DFT results

formula  symmetry  case  functional  remark  result
Ti3B4  Immm  (100) surface, 4.5 Å film  r2SCAN  -  density of states within about 0.2 eV of the Fermi energy 0.676 states/eV per atom
(100) Ag2HgSiSe4 surface  I-42m, #121  14.6 Å thick layer  WC  -  electron affinity χ 5.1 eV
Mg3Y2Au4  P-3m1  (10-10) surface, 12.3 Å film  PBEsol  doubtful: the cell's symmetry or starting geometry may have kept it from a lower structure  density of states within about 0.2 eV of the Fermi energy 0.578 states/eV per atom
La2IrAu3Al4  P-4m2, #115  neutral Al antisite on the Au site (5-fold site), supercell size: 30 atoms  TM  -  density of states within about 0.4 eV of the Fermi energy 0.560 states/eV per atom